First-principles data

According to AM05, TaW2 in Fd-3m (on the lattice of TaV2) has a density of states within about 0.2 eV of the Fermi level of 0.917 states/eV per atom. At the DFT-PBEsol level, MgCu2SiO3Se in Cm shows an elastic Debye temperature of 289.4 K.